Calculated properties

* BiSbSeTe₂ in P1, neutral vacant Se site (Va_Se) (next to 2 Bi and 1 Sb), pure-element reservoirs, 30-atom supercell: r2SCAN+D3(BJ) (remark: doubtful: it includes the strain energy of another functional's geometry) formation energy 1.66 eV
* TiZrO₄ in P2₁/m, neutral vacant O site (Va_O) (site 3 of 4), pure-element reservoirs, 24-atom supercell: MACE-MPA-0 (machine-learned potential) formation energy 5.36 eV
* InHg in R-3m, neutral N in an interstitial position (Nᵢ), 32-site supercell, μ_Hg at the Hg-rich limit: LDA (remark: doubtful: it includes the strain energy of another functional's geometry) formation energy 0.65 eV
* Na2LiF3 in P-3m1, neutral Na vacancy, 24-atom cell, from the pure elements: SevenNet-0 (machine-learned potential) formation energy 5.33 eV
* SnHf₂S₆ in P-3m1, neutral vacant S site (Va_S) (site 1 of 3), pure-element reservoirs, 36-atom supercell: PET-OMat-S+D3(BJ) (machine-learned potential) formation energy 3.95 eV
* Mo3B2 in P4/mbm, neutral B interstitial, 30-atom cell, B-rich: PET-MAD-S 1.6 (machine-learned potential) formation energy 2.29 eV
* Al₃Ga₂InAs₆ in Pm, neutral vacant As site (Va_As) (site 3 of 6), pure-element reservoirs, 24-atom supercell: MACE-MPA-0+D3(BJ) (machine-learned potential) formation energy 2.48 eV
* Co₂CuS₄ in I4₁/amd, neutral vacant Cu site (Va_Cu), pure-element reservoirs, 28-atom supercell: PBE formation energy 1.29 eV
* GaAl5N6 in Cm, neutral N vacancy (site 6 of 6), 36-atom cell, from the pure elements: PET-OMat-S (machine-learned potential) formation energy 4.05 eV
* ZnMgO₂ in P-6m2, neutral F in an interstitial position (Fᵢ), pure-element reservoirs, 32-atom supercell: LDA (remark: doubtful: it includes the strain energy of another functional's geometry) formation energy -0.96 eV
* CsMn2P2 in I4/mmm, neutral P vacancy, 25-atom cell, from the pure elements: PET-OMat-S (machine-learned potential) formation energy 3.38 eV
* TaWC in P3m1, neutral Ta-on-W antisite, 27-atom cell, from the pure elements: PBE (remark: doubtful: it includes the strain energy of another functional's geometry) formation energy -0.77 eV
* Li₆SbAs in R-3m, neutral vacant Sb site (Va_Sb), pure-element reservoirs, 32-atom supercell: r2SCAN (remark: doubtful: it includes the strain energy of another functional's geometry) formation energy 4.02 eV
* Y₄SeSTe₄ in Imm2, neutral vacant Y site (Va_Y) (next to 1 S and 2 Se), pure-element reservoirs, 30-atom supercell: r2SCAN+D3(BJ) (remark: doubtful: it includes the strain energy of another functional's geometry) formation energy 5.72 eV
* SnCdCl₆, neutral vacant Sn site (Va_Sn) in a sheet, pure-element reservoirs, 32-atom supercell: PET-OMat-S+D3(BJ) (machine-learned potential) formation energy 8.76 eV
* M'-YTaO4 in P2/c, neutral Ta vacancy, 24-atom cell, from the pure elements: MACE-MPA-0 (machine-learned potential) formation energy 17.19 eV
* SnSi₄CGe₄ in Cm, neutral vacant Si site (Va_Si) (site 3 of 4), pure-element reservoirs, 30-atom supercell: BLYP (remark: doubtful: it includes the strain energy of another functional's geometry) formation energy 0.11 eV
* Sr₂BaP₂O₈ in R-3m, neutral vacant Sr site (Va_Sr), pure-element reservoirs, 26-atom supercell: PET-OMat-S (machine-learned potential) formation energy 8.97 eV
* Nb₅TaN₆ in Pmm2, neutral vacant N site (Va_N) (site 3 of 4), pure-element reservoirs, 24-atom supercell: SevenNet-l3i5 (machine-learned potential) formation energy 3.60 eV
* ZnCu₂Zr₃ in Fd-3m, neutral O in an interstitial position (Oᵢ), pure-element reservoirs, 24-atom supercell: MACE-MPA-0 (machine-learned potential) formation energy -5.50 eV
* BaSrHf2O6 in Cmmm, neutral Li interstitial, 30-atom cell, from the pure elements: optB88-vdW (remark: doubtful: it includes the strain energy of another functional's geometry) formation energy 2.41 eV
* Ge₅SiN₈ in I-4, neutral vacant N site (Va_N) (next to 3 Ge), pure-element reservoirs, 28-atom supercell: PBE (remark: doubtful: it includes the strain energy of another functional's geometry) formation energy 2.13 eV
* AlGa₂In₂P₅ in Cm, neutral vacant P site (Va_P) (next to 2 Ga and 2 In), pure-element reservoirs, 30-atom supercell: PBEsol formation energy 2.72 eV
* chalcopyrite MgSiN₂, neutral vacant N site (Va_N), pure-element reservoirs, 32-atom supercell: PBEsol formation energy 5.45 eV